Relaxed structures from a DFT study of these cases:
- an In vacancy with added 2 H near the interface of amorphous HfO2 on amorphous In2O3
- an In vacancy near the interface of amorphous HfO2 on amorphous In2O3

They can include metastable forms and reference structures, such as a clean host or a free molecule. Learned potentials proposed many of the starting structures, and made any amorphous part.

A periodic cell (H2Hf40In51O158, charge -1), relaxed in r2SCAN:
251
Lattice="11 0 0 0 11 0 0 0 26.2338" pbc="T T T"
O 10.926 9.538 0.035
Hf 5.409 5.607 0.224
Hf 7.731 8.254 0.222
O 5.899 9.558 0.19
O 9.531 7.219 0.27
O 10.989 4.635 0.395
In 9.846 0.281 0.608
O 1.11 0.889 0.553
O 3.817 6.656 0.649
O 7.751 0.932 0.716
In 1.738 5.819 0.792
O 2.727 3.781 0.984
O 2.863 9.738 1.142
In 5.756 0.445 1.342
In 0.778 2.964 1.378
O 3.801 1.367 1.566
In 4.458 8.459 1.612
O 8.712 9.449 1.654
O 9.926 2.045 1.84
O 6.549 7.486 1.808
In 7.964 2.974 2.007
O 5.573 4.785 2.025
In 10.686 8.452 1.98
O 1.467 7.409 2.238
In 2.169 0.222 2.462
O 6.118 2.143 2.581
In 4.207 3.21 2.635
O 1.018 4.87 2.854
O 8.245 4.826 3.028
O 5.62 10.163 3.058
O 0.228 10.281 3.115
O 1.384 2.033 3.264
In 7.476 9.142 3.302
In 6.484 6.043 3.467
In 10.153 5.424 3.633
O 4.312 7.572 3.555
O 9.855 7.518 3.73
In 10.298 1.474 3.865
In 2.405 6.564 3.887
O 8.278 2.089 4.028
O 3.507 4.645 4.144
In 6.356 1.022 4.463
O 4.292 2.145 4.53
O 2.725 10.581 4.457
In 1.601 3.688 4.624
O 10.454 3.497 4.701
O 7.087 7.667 4.662
O 7.963 10.523 4.764
In 4.337 9.101 5.05
In 0.874 9.69 5.111
O 6.435 5.079 5.394
O 2.308 8.126 5.417
In 8.319 3.636 5.491
O 1.292 5.642 5.58
O 10.729 0.537 5.655
O 9.262 5.53 5.741
In 8.901 7.546 5.732
In 4.827 3.773 5.766
O 5.139 10.903 5.939
In 3.215 0.959 6.02
O 6.685 2.456 6.121
O 1.812 2.629 6.43
O 10.344 8.922 6.424
In 9.006 10.618 6.541
O 4.735 8.058 6.863
In 10.83 4.907 7.05
In 2.696 6.759 7.064
O 4.217 5.223 7.216
In 6.025 6.356 7.165
O 4.242 2.354 7.357
O 9.648 3.078 7.369
O 1.893 10.886 7.44
In 0.341 1.561 7.51
O 7.58 7.811 7.455
In 5.992 1.253 7.674
O 7.444 10.759 7.864
O 1.658 5.016 8.154
O 10.342 6.553 8.247
O 10.164 0.042 8.345
In 2.938 3.486 8.478
O 7.311 5.095 8.55
In 0.314 9.129 8.537
In 5.957 9.21 8.461
O 1.799 7.719 8.63
O 4.672 10.922 8.839
In 8.533 6.909 9.107
O 1.502 2.052 9.341
In 8.666 3.386 9.3
O 5.445 7.34 9.318
O 6.636 2.321 9.43
In 2.65 0.191 9.476
O 9.601 8.806 9.714
O 10.442 4.321 9.838
In 0.88 6.003 9.804
In 8.727 10.781 9.94
In 5.988 4.404 10.083
O 4.024 3.853 10.171
H 5.84 7.214 10.203
O 6.798 10.041 10.316
H 3.757 7.234 10.433
O 1.342 9.88 10.388
O 9.338 1.765 10.621
In 5.644 0.75 10.681
O 3.03 6.962 11.025
O 7.979 7.123 11.033
In 0.307 2.828 11.059
O 3.655 0.79 11.247
O 7.766 4.184 11.255
O 1.551 4.607 11.516
O 0.332 7.059 11.501
O 5.546 5.714 11.656
In 9.574 8.211 11.825
In 3.577 5.044 11.943
In 1.863 8.534 11.873
O 8.951 10.227 12.076
O 6.7 1.1 12.403
In 8.228 2.557 12.429
In 7.426 5.921 12.609
O 0.979 1.57 12.752
O 10.162 3.595 12.835
In 3.088 1.848 12.903
In 0.073 5.456 12.988
O 5.947 8.602 12.976
O 4.382 3.389 13.137
In 7.115 10.224 13.246
O 0.192 8.988 13.317
O 9.325 6.765 13.431
O 3.141 8.823 13.493
In 10.294 10.834 13.552
O 9.213 1.542 14.036
O 3.819 5.811 14.012
O 7.151 3.467 14.205
O 1.423 4.031 14.259
Hf 4.769 7.718 14.254
O 6.371 6.098 14.44
O 3.7 0.765 14.548
Hf 0.125 2.606 14.568
O 8.78 9.378 14.687
Hf 5.273 4.189 14.779
O 0.661 6.426 14.784
In 2.261 10.221 14.776
O 6.88 0.326 15.162
O 0.551 0.485 15.155
Hf 10.364 7.963 15.185
Hf 2.348 5.502 15.507
Hf 7.904 2.182 15.63
O 9.66 3.589 15.661
O 5.976 8.382 15.676
O 1.124 8.808 15.789
O 3.516 3.804 15.911
O 9.049 6.478 16.193
O 3.339 7.17 16.17
Hf 4.872 0.559 16.252
O 5.851 2.563 16.276
Hf 7.011 6.851 16.417
O 3.646 9.892 16.418
Hf 8.076 10.056 16.537
O 9.168 0.78 16.608
O 0.905 2.447 16.581
O 5.679 5.29 16.652
O 9.898 9.08 16.965
Hf 9.339 4.734 17.263
Hf 2.397 8.514 17.33
Hf 0.114 0.794 17.416
O 1.761 5.062 17.398
O 8.014 3.21 17.488
O 6.274 10.783 17.515
O 3.615 1.217 17.67
Hf 2.558 3.116 17.651
O 7.469 8.379 17.668
Hf 6.225 3.983 18.007
O 0.742 7.432 18.134
O 1.292 10.29 18.087
O 7.59 5.628 18.246
O 4.379 3.497 18.551
O 10.585 4.474 18.761
O 8.532 10.268 18.834
O 10.05 1.575 19.022
O 1.465 1.665 18.954
Hf 10.204 8.644 18.956
Hf 6.567 9.655 19.127
O 3.163 8.989 19.249
Hf 1.23 5.825 19.346
Hf 2.889 0.118 19.374
O 5.796 7.851 19.502
O 2.107 3.878 19.644
O 3.182 6.216 19.638
O 9.062 7.276 19.845
O 4.942 10.728 19.889
Hf 0.213 2.952 20.112
O 6.128 4.489 20.093
Hf 7.145 6.426 20.216
Hf 8.939 0.583 20.415
O 10.524 10.002 20.404
Hf 4.075 3.694 20.517
O 7.199 1.813 20.568
O 0.484 7.538 20.627
Hf 4.016 7.639 20.592
O 3.659 1.716 20.773
O 7.178 10.26 21.05
O 0.287 4.984 21.164
O 1.984 10.743 21.235
O 9.575 2.514 21.316
O 8.435 5.173 21.29
Hf 5.609 0.792 21.494
O 5.497 6.625 21.617
Hf 7.453 3.502 21.805
Hf 9.886 6.597 21.842
Hf 0.882 9.144 21.831
O 1.086 2.51 21.98
O 3.199 4.746 21.977
O 7.828 7.625 21.969
O 5.372 2.878 22.13
O 2.776 8.022 22.136
O 9.276 0.18 22.385
O 10.022 8.571 22.686
O 4.278 10.947 22.721
Hf 2.495 1.099 22.81
Hf 8.042 9.595 22.888
Hf 1.308 4.498 23.006
O 6.504 4.766 23.244
Hf 10.244 1.814 23.254
O 0.56 6.477 23.255
Hf 6.617 6.778 23.433
O 6.799 0.314 23.519
O 8.22 2.768 23.471
Hf 4.455 4.425 23.593
O 6.195 8.813 23.649
O 0.817 0.584 23.741
O 3.006 2.849 23.811
O 9.076 6.339 23.889
O 1.184 9.029 23.9
O 10.745 3.694 23.986
Hf 2.668 7.323 24.115
O 4.675 6.414 24.174
O 2.531 5.262 24.444
Hf 5.07 10.326 24.53
Hf 10.481 7.913 24.73
O 3.149 0.459 24.849
O 8.616 9.093 24.816
O 3.566 8.949 24.928
O 9.401 1.157 25.002
Hf 7.463 1.799 25.081
In 9.41 4.801 25.311
O 5.496 1.193 25.539
O 4.949 3.923 25.51
O 6.905 6.615 25.539
Hf 1.846 10.114 25.612
O 1.285 7.357 25.661
In 3.533 2.283 25.863
O 7.894 3.603 26.142

A periodic cell (H2Hf40In51O158, charge -1), relaxed in r2SCAN:
251
Lattice="11 0 0 0 11 0 0 0 26.2338" pbc="T T T"
O 10.898 9.512 0.02
O 9.52 7.177 0.243
Hf 7.714 8.22 0.2
O 5.876 9.526 0.182
Hf 5.472 5.589 0.284
O 0 4.617 0.414
O 1.085 0.849 0.548
In 9.844 0.258 0.598
O 3.844 6.6 0.623
O 7.744 0.894 0.717
In 1.78 5.784 0.689
O 2.725 3.741 0.98
O 2.849 9.702 1.111
In 5.736 0.4 1.334
In 0.78 2.93 1.385
O 3.785 1.326 1.571
In 4.422 8.407 1.601
O 6.485 7.351 1.712
O 8.687 9.365 1.665
O 9.921 2.006 1.847
In 10.702 8.376 1.942
In 7.954 2.917 2.004
O 5.572 4.697 2.049
O 1.499 7.335 2.178
In 2.152 0.164 2.447
O 6.105 2.084 2.578
In 4.192 3.152 2.657
O 1.046 4.805 2.872
O 8.277 4.813 2.884
O 5.603 10.12 3.052
O 0.224 10.204 3.094
O 1.382 1.967 3.247
In 7.445 9.117 3.3
In 6.526 5.946 3.44
O 4.285 7.542 3.548
In 10.157 5.308 3.59
O 9.977 7.423 3.723
In 10.288 1.413 3.869
In 2.385 6.492 3.865
O 8.26 2.061 4.032
O 3.52 4.581 4.161
In 6.338 0.98 4.448
O 2.709 10.526 4.461
O 4.308 2.082 4.566
In 1.612 3.619 4.618
O 7.147 7.566 4.567
O 10.464 3.406 4.7
O 7.922 10.48 4.782
In 4.281 9.034 5.064
In 0.862 9.628 5.096
O 6.456 4.96 5.366
O 2.297 8.05 5.424
O 10.671 0.444 5.649
In 8.329 3.525 5.569
O 1.309 5.572 5.6
In 8.994 7.442 5.645
O 9.282 5.418 5.682
In 4.823 3.689 5.821
O 5.099 10.835 5.944
In 3.186 0.91 6.036
O 6.676 2.341 6.155
O 1.806 2.509 6.357
O 10.397 8.838 6.439
In 8.972 10.455 6.557
O 4.72 7.985 6.89
In 10.835 4.817 7.021
In 6.104 6.289 7.086
In 2.677 6.67 7.073
O 4.245 5.173 7.215
O 7.7 7.716 7.255
O 9.655 2.999 7.372
O 1.84 10.816 7.445
In 0.325 1.514 7.478
O 4.237 2.268 7.487
In 5.982 1.036 7.614
O 7.38 10.448 7.898
O 1.68 4.897 8.159
O 10.305 6.463 8.223
O 10.103 10.998 8.331
O 7.443 4.932 8.461
In 5.831 9.023 8.516
In 0.309 9.083 8.542
In 3.127 3.559 8.678
O 1.783 7.624 8.672
O 4.604 10.773 8.87
In 8.459 6.914 9.052
O 6.059 7.075 9.199
O 6.934 1.797 9.346
O 1.519 2.098 9.298
In 8.576 3.283 9.294
In 2.591 0.226 9.443
In 0.763 5.916 9.722
O 9.514 8.761 9.718
O 10.391 4.221 9.851
In 8.593 10.748 9.857
O 4.35 4.281 10.187
In 6.209 5.217 10.201
O 1.316 9.891 10.347
O 6.639 9.916 10.419
In 5.532 0.828 10.573
O 9.355 1.62 10.695
In 0.265 2.782 11.032
O 3.582 1.123 11.117
O 8.272 6.612 11.129
O 7.594 3.911 11.174
O 1.707 4.62 11.404
O 0.461 7.061 11.421
O 3.426 7.246 11.429
H 4.217 7.697 11.792
In 9.619 8.089 11.786
In 1.834 8.613 11.889
In 3.672 5.204 11.994
O 8.749 10.022 12.14
O 5.845 5.743 12.247
In 8.017 2.223 12.3
O 6.428 0.854 12.439
H 5.857 6.712 12.474
In 6.727 9.784 12.553
O 1.02 1.815 12.74
O 10.021 3.854 12.827
In 3.094 2.049 12.907
In 8.122 5.269 12.878
In 0.368 5.447 12.909
O 5.565 8.259 13.044
O 4.359 3.603 13.18
O 0.103 9.042 13.228
O 9.607 6.731 13.497
O 3.033 9.13 13.495
In 9.921 10.681 13.776
O 9.206 1.614 13.915
O 7.153 3.407 13.954
O 4.058 6.046 14.243
O 1.442 4.083 14.285
Hf 0.079 2.648 14.54
O 1.051 6.602 14.528
O 3.613 0.949 14.565
O 7.109 5.82 14.709
Hf 4.399 8.11 14.747
Hf 5.425 4.394 14.758
In 2.11 10.444 14.779
O 8.929 9.246 15.021
O 0.396 0.547 15.058
Hf 10.504 7.82 15.06
O 6.911 0.501 15.305
Hf 2.45 5.495 15.541
Hf 7.899 2.307 15.573
O 9.642 3.707 15.606
O 6.104 8.339 15.739
O 1.044 8.898 15.79
O 3.571 3.856 15.918
O 3.763 9.773 16.037
Hf 4.914 0.649 16.141
O 5.879 2.766 16.177
O 3.273 7.227 16.334
O 9.398 6.592 16.374
Hf 7.205 6.9 16.425
O 9.182 1.022 16.498
O 0.915 2.448 16.51
Hf 8.104 10.273 16.636
O 5.65 5.491 16.668
Hf 9.385 4.742 17.291
Hf 0.068 0.767 17.432
O 1.708 5.086 17.372
Hf 2.292 8.626 17.373
O 10.118 9.882 17.351
O 6.029 10.514 17.397
O 7.979 3.287 17.471
O 3.711 1.247 17.615
Hf 2.551 3.124 17.613
O 7.945 8.479 17.779
O 1.652 10.519 17.836
Hf 6.187 4.102 17.95
O 0.704 7.527 18.129
O 7.639 5.683 18.212
O 4.371 3.53 18.54
O 10.597 4.47 18.792
O 8.146 10.777 18.764
O 1.492 1.715 18.939
Hf 10.037 8.569 18.859
O 10.082 1.592 19.048
Hf 6.481 9.72 19.131
O 3.194 9.066 19.212
Hf 2.937 0.209 19.365
Hf 1.217 5.845 19.36
O 5.832 7.835 19.374
O 2.111 3.923 19.632
O 3.157 6.267 19.603
O 9.053 7.168 19.913
O 4.946 10.808 19.916
Hf 0.234 2.961 20.132
O 6.119 4.528 20.065
Hf 7.137 6.433 20.213
O 10.375 9.925 20.266
Hf 8.883 0.669 20.409
Hf 4.072 3.726 20.512
Hf 4.02 7.681 20.535
O 7.166 1.86 20.636
O 0.478 7.504 20.612
O 3.641 1.763 20.793
O 7.141 10.258 21.079
O 0.29 4.971 21.176
O 1.896 10.782 21.181
O 9.568 2.536 21.327
O 8.415 5.165 21.317
Hf 5.616 0.822 21.563
O 5.478 6.69 21.557
Hf 7.426 3.533 21.848
Hf 9.881 6.567 21.838
Hf 0.833 9.146 21.757
O 1.079 2.516 21.993
O 3.187 4.77 21.983
O 7.803 7.631 21.984
O 2.758 8.072 22.054
O 5.345 2.91 22.163
O 9.295 0.17 22.369
O 10.007 8.561 22.65
O 4.233 10.942 22.714
Hf 2.466 1.098 22.811
Hf 8.043 9.597 22.863
Hf 1.305 4.487 23.026
O 6.465 4.808 23.235
O 0.613 6.491 23.227
Hf 10.225 1.82 23.261
Hf 6.537 6.822 23.405
O 6.764 0.35 23.5
O 8.207 2.782 23.492
Hf 4.432 4.433 23.613
O 6.172 8.849 23.637
O 0.802 0.609 23.771
O 2.982 2.852 23.815
O 1.157 9.052 23.834
O 9.147 6.327 23.888
O 10.735 3.698 24.001
Hf 2.631 7.33 24.033
O 4.603 6.455 24.066
O 2.505 5.263 24.489
Hf 5.037 10.322 24.528
Hf 10.472 7.906 24.695
O 8.596 9.071 24.799
O 3.133 0.457 24.857
O 3.532 8.947 24.879
O 9.376 1.139 24.997
Hf 7.45 1.796 25.09
In 9.407 4.817 25.348
O 5.484 1.186 25.549
O 4.953 3.941 25.518
O 6.894 6.601 25.472
O 1.288 7.394 25.628
Hf 1.819 10.093 25.581
In 3.538 2.275 25.866
O 7.881 3.594 26.147

A periodic cell (H2Hf40In51O158, charge -1), relaxed in r2SCAN:
251
Lattice="11 0 0 0 11 0 0 0 26.2338" pbc="T T T"
O 10.879 9.495 0
Hf 7.715 8.132 0.226
O 5.822 9.48 0.248
Hf 5.538 5.517 0.312
O 9.523 7.163 0.277
O 10.964 4.562 0.379
O 3.846 6.472 0.516
O 1.041 0.861 0.555
In 1.774 5.69 0.611
In 9.826 0.231 0.664
O 7.725 0.838 0.733
O 2.695 3.685 0.987
O 2.775 9.717 1.099
In 5.715 0.359 1.385
In 0.725 2.915 1.406
In 4.283 8.314 1.407
O 3.769 1.299 1.593
O 6.434 7.208 1.603
O 8.653 9.337 1.67
O 9.854 2.001 1.916
In 10.724 8.342 1.899
In 7.898 2.948 2.04
O 5.576 4.634 2.089
O 1.526 7.285 2.056
In 2.095 0.19 2.441
O 6.098 2.038 2.612
In 4.185 3.109 2.683
O 8.259 4.873 2.833
O 0.984 4.787 2.854
O 0.189 10.205 3.021
O 5.602 10.215 3.227
O 1.319 1.987 3.281
In 6.501 5.996 3.427
O 4.249 7.56 3.392
In 7.481 9.274 3.351
In 10.118 5.362 3.577
In 2.352 6.505 3.78
O 10.089 7.485 3.756
In 10.211 1.525 3.96
O 8.197 2.207 4.122
O 3.487 4.575 4.137
O 7.207 7.627 4.461
O 2.651 10.644 4.494
In 6.313 1.04 4.586
O 4.331 2.084 4.635
In 1.581 3.649 4.623
O 10.443 3.499 4.811
In 4.213 9.133 4.837
O 7.949 10.608 4.853
In 0.765 9.662 5.007
O 2.209 8.119 5.233
O 6.388 5.099 5.404
O 1.294 5.641 5.533
O 9.19 5.534 5.607
In 8.996 7.562 5.649
O 10.661 0.523 5.691
In 8.257 3.652 5.657
In 4.769 3.797 5.821
In 3.198 0.932 6.146
O 5.076 10.76 6.142
O 6.634 2.465 6.248
O 1.81 2.61 6.415
O 10.384 8.964 6.452
O 4.562 8.01 6.608
In 8.92 10.528 6.681
In 10.764 4.989 6.923
In 2.617 6.809 6.949
In 5.993 6.467 7.119
O 7.634 8.122 7.114
O 4.143 5.272 7.223
In 0.295 1.667 7.511
O 4.178 2.408 7.458
O 9.624 3.215 7.478
O 1.86 10.97 7.618
In 5.987 1.468 7.938
In 5.67 9.399 7.981
O 1.518 5.078 8.127
O 7.359 10.851 8.056
O 9.97 6.475 8.201
O 10.083 0.212 8.374
In 2.934 3.683 8.546
O 7.306 5.202 8.523
O 1.618 7.777 8.469
In 0.391 9.422 8.538
O 4.691 0.055 9.028
In 8.179 7.326 9.043
O 5.922 7.589 8.98
O 1.468 2.219 9.357
In 8.713 3.695 9.418
In 2.676 0.431 9.624
O 6.62 2.539 9.615
In 0.58 6.223 9.586
O 9.604 8.96 9.636
In 8.644 10.954 9.991
In 6.021 4.719 10.121
O 4.072 4.117 10.175
O 10.461 4.525 10.176
O 1.428 9.983 10.416
H 4.037 7.359 10.573
O 9.327 1.964 10.655
In 5.586 1.092 10.927
O 3.171 7.114 10.941
O 6.791 10.388 10.863
In 0.345 2.881 11.125
O 8.072 7.322 11.092
O 3.576 1.182 11.384
O 7.778 4.425 11.351
O 0.46 7.139 11.428
O 1.691 4.534 11.75
O 5.569 5.981 11.713
In 9.722 8.333 11.753
In 1.988 8.593 11.842
In 3.64 5.247 11.99
O 9.138 10.35 12.027
H 5.726 8.587 12.247
In 8.28 2.778 12.496
O 6.69 1.434 12.633
In 7.433 6.182 12.666
O 0.903 1.545 12.787
In 0.1 5.526 12.848
O 10.229 3.671 12.968
In 2.955 2.238 13.106
In 7.241 10.443 13.07
O 4.493 3.587 13.178
O 6.008 8.689 13.17
O 0.327 9.055 13.281
O 9.446 6.89 13.414
O 3.254 8.888 13.48
In 10.428 10.935 13.486
O 9.226 1.573 14.044
O 3.881 6.004 14.128
O 7.255 3.61 14.333
O 1.655 3.796 14.337
O 3.629 0.906 14.581
Hf 0.124 2.608 14.64
O 6.465 6.185 14.554
O 8.867 9.402 14.607
O 0.73 6.343 14.701
Hf 4.61 7.938 14.734
In 2.272 10.287 14.726
Hf 5.387 4.299 14.822
O 6.894 0.309 15.128
Hf 10.434 7.975 15.091
O 0.557 0.489 15.196
Hf 2.387 5.443 15.497
Hf 7.931 2.168 15.639
O 9.704 3.58 15.719
O 1.228 8.744 15.699
O 6.283 8.462 15.797
O 3.621 3.841 15.982
O 3.878 9.657 16.048
Hf 4.925 0.562 16.167
O 9.178 6.473 16.229
O 5.892 2.533 16.285
O 3.405 7.115 16.316
Hf 8.079 10.012 16.439
Hf 7.158 6.811 16.476
O 9.151 0.765 16.595
O 0.896 2.413 16.657
O 5.743 5.311 16.729
O 10.023 9.238 16.871
Hf 9.387 4.694 17.313
Hf 0.111 0.723 17.404
O 1.739 5.028 17.376
Hf 2.319 8.48 17.358
O 8.046 3.173 17.522
O 6.256 10.681 17.47
O 3.652 1.103 17.608
Hf 2.588 3.088 17.65
O 7.816 8.325 17.773
O 1.506 10.341 17.895
Hf 6.249 3.927 18.02
O 0.697 7.447 18.124
O 7.659 5.576 18.272
O 4.419 3.357 18.58
O 10.615 4.423 18.803
Hf 9.952 8.579 18.814
O 8.51 10.328 18.814
O 10.092 1.526 19.041
O 1.516 1.618 18.982
Hf 6.591 9.64 19.11
O 3.202 8.997 19.187
Hf 2.936 0.107 19.366
Hf 1.225 5.792 19.359
O 5.844 7.805 19.383
O 2.144 3.855 19.634
O 3.168 6.228 19.578
O 9.076 7.156 19.899
O 4.979 10.688 19.907
Hf 0.253 2.889 20.13
O 6.139 4.43 20.097
Hf 7.154 6.366 20.218
O 10.521 9.867 20.252
Hf 8.959 0.555 20.421
Hf 4.103 3.622 20.537
Hf 4.038 7.633 20.519
O 7.219 1.759 20.591
O 0.519 7.389 20.64
O 3.675 1.657 20.801
O 7.201 10.203 21.051
O 0.304 4.878 21.186
O 1.952 10.698 21.217
O 9.598 2.446 21.342
O 8.443 5.096 21.295
Hf 5.639 0.732 21.533
O 5.491 6.613 21.522
Hf 0.863 9.057 21.734
Hf 7.463 3.446 21.831
Hf 9.918 6.494 21.834
O 1.105 2.428 21.991
O 3.212 4.691 21.981
O 7.812 7.559 21.986
O 2.797 8.016 22.059
O 5.389 2.808 22.155
O 9.34 0.082 22.373
O 10.021 8.488 22.638
O 4.272 10.885 22.728
Hf 2.496 1.03 22.81
Hf 8.053 9.522 22.878
Hf 1.333 4.413 23.016
O 6.477 4.745 23.204
O 0.651 6.424 23.207
Hf 10.248 1.742 23.286
Hf 6.517 6.767 23.386
O 6.798 0.278 23.513
O 8.228 2.73 23.508
Hf 4.454 4.374 23.62
O 6.162 8.796 23.633
O 0.837 0.553 23.822
O 3.004 2.796 23.808
O 1.162 8.999 23.825
O 9.205 6.252 23.891
O 10.764 3.617 23.991
O 4.592 6.405 24.005
Hf 2.633 7.278 24.03
O 2.514 5.2 24.494
Hf 5.04 10.276 24.543
Hf 10.472 7.845 24.69
O 8.576 8.982 24.794
O 3.155 0.419 24.86
O 3.521 8.897 24.922
O 9.385 1.084 25.026
Hf 7.45 1.725 25.105
In 9.387 4.7 25.294
O 6.918 6.527 25.423
O 4.97 3.88 25.522
Hf 1.774 10.099 25.537
O 5.489 1.122 25.569
O 1.263 7.324 25.604
In 3.536 2.24 25.875
O 7.843 3.548 26.155

A periodic cell (H2Hf40In51O158, charge -1), relaxed in r2SCAN:
251
Lattice="11 0 0 0 11 0 0 0 26.2338" pbc="T T T"
O 10.897 9.498 0.015
Hf 7.73 8.153 0.215
O 5.851 9.482 0.244
Hf 5.538 5.51 0.313
O 9.534 7.166 0.275
O 10.997 4.58 0.385
In 9.852 0.243 0.63
O 1.082 0.851 0.557
In 1.789 5.722 0.627
O 3.867 6.49 0.563
O 7.748 0.857 0.731
O 2.727 3.697 0.993
O 2.809 9.693 1.113
In 5.746 0.362 1.379
In 0.766 2.928 1.404
In 4.35 8.329 1.45
O 3.794 1.289 1.587
O 6.495 7.248 1.671
O 8.67 9.348 1.672
O 9.906 2.005 1.872
In 10.709 8.354 1.918
In 7.943 2.916 2.041
O 5.598 4.641 2.091
O 1.496 7.292 2.105
In 2.131 0.173 2.444
O 6.118 2.045 2.61
In 4.2 3.099 2.679
O 1.016 4.795 2.873
O 8.289 4.795 2.981
O 0.198 10.219 3.056
O 5.63 10.168 3.192
O 1.372 1.983 3.274
In 7.492 9.177 3.341
In 6.531 5.967 3.445
O 4.263 7.53 3.419
In 10.169 5.386 3.651
In 2.372 6.477 3.797
O 9.997 7.502 3.766
In 10.285 1.459 3.9
O 8.256 2.056 4.076
O 3.504 4.548 4.154
In 6.343 0.977 4.545
O 2.675 10.587 4.484
O 4.346 2.032 4.608
In 1.58 3.635 4.645
O 7.152 7.603 4.564
O 10.435 3.457 4.739
In 4.246 9.084 4.867
O 7.92 10.481 4.889
In 0.791 9.623 5.035
O 2.244 8.081 5.28
O 6.441 5.027 5.382
In 8.329 3.606 5.545
O 1.274 5.608 5.555
O 10.719 0.506 5.674
O 9.253 5.526 5.72
In 8.94 7.55 5.711
In 4.809 3.746 5.785
In 3.207 0.895 6.118
O 5.09 10.72 6.118
O 6.692 2.419 6.175
O 1.827 2.577 6.416
O 10.338 8.941 6.456
O 4.654 7.96 6.647
In 8.988 10.615 6.643
In 2.664 6.753 6.973
In 10.807 4.954 7.072
In 6.037 6.37 7.103
O 4.221 5.231 7.209
O 7.54 7.917 7.317
O 4.222 2.376 7.401
O 9.621 3.148 7.418
In 0.34 1.623 7.532
O 1.875 10.906 7.579
In 6.021 1.407 7.839
In 5.697 9.389 7.969
O 7.388 10.791 7.994
O 1.663 5.048 8.125
O 10.262 6.56 8.272
O 10.12 0.171 8.372
O 7.28 5.289 8.549
O 1.762 7.752 8.519
In 0.405 9.294 8.54
In 3.003 3.589 8.554
O 4.692 0.055 8.954
In 8.467 7.132 9.061
O 5.443 7.708 9.212
O 1.524 2.159 9.351
In 8.708 3.533 9.383
O 6.641 2.498 9.505
In 2.679 0.342 9.599
O 9.626 8.946 9.65
In 0.902 6.085 9.763
O 10.539 4.381 9.877
In 8.666 10.909 9.988
H 5.91 7.793 10.061
O 4.095 4.063 10.208
In 6.059 4.643 10.177
H 3.767 7.345 10.363
O 1.411 9.936 10.406
O 9.341 1.878 10.665
O 6.768 10.343 10.729
In 5.596 1.063 10.817
O 3.02 7.048 10.917
O 7.949 7.408 11.008
In 0.335 2.875 11.099
O 7.853 4.361 11.199
O 3.604 1.108 11.341
O 0.362 7.147 11.459
O 1.595 4.702 11.579
O 5.552 5.935 11.707
In 9.671 8.346 11.759
In 1.929 8.591 11.887
In 3.608 5.241 12.007
O 9.026 10.319 12.07
In 8.226 2.803 12.486
O 6.659 1.386 12.558
O 0.948 1.605 12.769
In 7.17 6.684 12.759
O 10.209 3.686 12.887
In 0.006 5.56 12.901
In 7.046 10.347 12.965
In 3.004 2.151 13.057
O 4.439 3.592 13.184
O 6.048 8.563 13.271
O 0.284 9.084 13.302
O 9.334 6.966 13.417
O 3.226 8.924 13.472
In 10.246 10.877 13.613
O 9.216 1.633 14.025
O 3.847 6.038 14.096
O 7.194 3.575 14.312
O 1.602 3.904 14.261
O 3.624 0.899 14.589
Hf 0.139 2.633 14.586
O 6.395 6.196 14.649
O 0.669 6.376 14.717
Hf 4.655 7.986 14.69
O 8.861 9.404 14.664
In 2.234 10.295 14.717
Hf 5.359 4.306 14.84
O 6.875 0.318 15.132
Hf 10.398 7.992 15.14
O 0.531 0.507 15.169
Hf 2.364 5.482 15.485
Hf 7.911 2.168 15.627
O 9.713 3.614 15.68
O 1.204 8.757 15.71
O 6.252 8.469 15.94
O 3.58 3.862 15.959
O 3.861 9.671 16.041
Hf 4.92 0.562 16.175
O 5.873 2.54 16.302
O 9.142 6.497 16.251
O 3.391 7.115 16.322
Hf 8.054 10.026 16.47
O 9.145 0.775 16.573
O 0.912 2.423 16.611
Hf 7.113 6.817 16.56
O 5.721 5.28 16.778
O 10.022 9.278 16.901
Hf 9.393 4.699 17.29
Hf 2.331 8.493 17.342
Hf 0.109 0.743 17.386
O 1.717 5.042 17.37
O 8.056 3.18 17.495
O 6.245 10.706 17.5
O 3.651 1.117 17.616
Hf 2.575 3.112 17.641
O 7.851 8.332 17.837
O 1.505 10.367 17.886
Hf 6.257 3.906 18.046
O 0.69 7.467 18.128
O 7.661 5.562 18.304
O 4.405 3.374 18.58
O 10.607 4.432 18.801
Hf 9.946 8.59 18.825
O 8.491 10.366 18.816
O 10.09 1.539 19.031
O 1.507 1.645 18.965
Hf 6.585 9.648 19.128
O 3.192 9.007 19.185
Hf 2.928 0.122 19.355
Hf 1.216 5.812 19.354
O 5.839 7.8 19.374
O 2.134 3.874 19.636
O 3.161 6.234 19.589
O 9.088 7.149 19.918
O 4.965 10.687 19.922
Hf 0.248 2.907 20.124
O 6.127 4.436 20.119
Hf 7.157 6.374 20.229
O 10.507 9.882 20.262
Hf 8.957 0.573 20.416
Hf 4.088 3.637 20.535
Hf 4.035 7.645 20.514
O 7.21 1.774 20.587
O 0.526 7.406 20.652
O 3.672 1.671 20.799
O 7.195 10.214 21.061
O 0.298 4.896 21.192
O 1.946 10.717 21.214
O 9.594 2.462 21.336
O 8.434 5.108 21.316
Hf 5.631 0.745 21.532
O 5.494 6.639 21.537
Hf 0.863 9.075 21.737
Hf 7.451 3.458 21.834
Hf 9.918 6.506 21.84
O 1.104 2.447 21.992
O 3.209 4.706 21.991
O 7.816 7.577 21.992
O 2.802 8.029 22.061
O 5.38 2.818 22.167
O 9.337 0.1 22.372
O 10.028 8.502 22.647
O 4.274 10.894 22.732
Hf 2.492 1.039 22.812
Hf 8.062 9.536 22.881
Hf 1.331 4.428 23.022
O 6.476 4.753 23.218
O 0.645 6.435 23.23
Hf 10.252 1.759 23.273
Hf 6.527 6.773 23.393
O 6.803 0.29 23.518
O 8.229 2.745 23.507
Hf 4.452 4.38 23.623
O 6.183 8.803 23.652
O 0.834 0.567 23.813
O 3.003 2.803 23.819
O 1.174 9.01 23.828
O 9.193 6.27 23.901
O 10.764 3.63 23.998
O 4.602 6.41 24.024
Hf 2.647 7.288 24.026
O 2.518 5.214 24.502
Hf 5.052 10.286 24.539
Hf 10.487 7.856 24.693
O 8.603 9.009 24.802
O 3.16 0.415 24.863
O 3.544 8.899 24.916
O 9.388 1.099 25.013
Hf 7.458 1.744 25.1
In 9.409 4.721 25.308
O 4.977 3.883 25.527
O 6.909 6.549 25.451
O 5.5 1.129 25.57
O 1.293 7.359 25.618
Hf 1.804 10.077 25.556
In 3.542 2.234 25.876
O 7.865 3.567 26.171
